{"formula": "BaMnRhP2", "sg": "I-4m2", "xc": "SOGGA", "electronic density of states near the Fermi level (within about 0.2 eV) [states/eV per atom]": 0.505}
{"formula": "ScNi", "case": "film, in (110) orientation,, ~9 Å thick, outermost Ni replaced by Pd", "xc": "vdW-DF-C09", "electronic density of states near the Fermi level (within about 0.2 eV) [states/eV per atom]": 0.664}
{"formula": "Ga3AlAs2Sb2", "sg": "Pm, #6", "case": "As_Sb^{0} center (next to 4 Ga), supercell size: 32 atoms", "xc": "HSE06", "computed largest Eg near the Fermi energy [eV]": 0.464, "computed energy gap between occupied and unoccupied states [eV]": 0.464}
{"formula": "(11-20)-oriented Hf2CN4 surface", "sg": "P-3m1, #164", "case": "7.0 Å thick film", "xc": "SevenNet-0 (machine-learned potential)", "E_surf [J m⁻²]": 1.17}
{"formula": "(100)-oriented Cs2AuMnBr6 surface", "sg": "I4/mmm, #139", "case": "7.7 Å thick film", "xc": "r²SCAN+SOC", "largest local spin magnetic moment μ_spin [μB]": 3.946, "maximum absolute local orbital moment [μB]": 0.021}
{"formula": "ZrWMo2S8", "sg": "P3m1", "case": "La substituting for Zr, 1 in 4", "xc": "rVV10", "substitutional energy [eV]": 2.15}
{"formula": "BiPO4", "sg": "Cmcm", "xc": "HSEsol", "computed smallest direct gap [eV]": 5.389}
{"formula": "RbScCr2O8", "sg": "C2/m, #12", "case": "H_i^{0} center, supercell size: 48 atoms", "xc": "DD-RSH-CAM", "remark": "doubtful", "computed largest Eg near the Fermi energy [eV]": 5.280}
{"formula": "(001)-oriented Ag8Sn surface", "sg": "I4/mmm, #139", "case": "4.1 Å thick film", "xc": "r²SCAN", "remark": "doubtful", "electronic density of states near the Fermi level (within about 0.2 eV) [states/eV per atom]": 0.334}
{"formula": "GaAl5PAs5", "sg": "Pmm2, #25", "case": "Sb_P center, 1/4 substitution", "xc": "HSE06", "computed largest Eg near the Fermi energy [eV]": 2.000, "computed energy gap between occupied and unoccupied states [eV]": 2.000}
{"formula": "(11-20)-oriented In2Al2BAs5 surface", "sg": "R3m, #160", "case": "4.0 Å thick film", "xc": "HSE06", "computed energy gap [eV]": 2.06}
{"formula": "rocksalt CdO", "xc": "PBEsol", "electronic density of states near the Fermi level (within about 0.4 eV) [states/eV per atom]": 0.272, "highest zone-center phonon frequency of the computed cell [cm^-1]": 381.0}
{"formula": "FeAlF6", "sg": "P-31c, #163", "case": "Al_Fe^{0} center, supercell size: 48 atoms", "xc": "HLE16", "net μ_spin per cell [μB]": 25, "largest local spin magnetic moment μ_spin [μB]": 4.213}
{"formula": "AsP", "case": "Ge_As center in a sheet, x_Ge = 25%", "xc": "r²SCAN", "remark": "doubtful", "computed largest Eg near the Fermi energy [eV]": 0.826}
{"formula": "ScIn4N5", "sg": "Cm, #8", "xc": "r²SCAN", "volume [Å³/atom]": 15.4}
{"formula": "WSb2S", "sg": "C2/m, #12", "xc": "MACE-MPA-0 (machine-learned potential)", "arithmetic mean of the Voigt and Reuss shear moduli [GPa]": 25.77, "VRH-averaged elastic modulus E [GPa]": 62.11, "Poisson's ratio from the Hill-averaged bulk and shear moduli": 0.205, "isotropic aggregate VP [km s⁻¹]": 3.032, "polycrystalline transverse sound velocity [km s⁻¹]": 1.847, "Debye temperature derived from elastic moduli [K]": 207.0}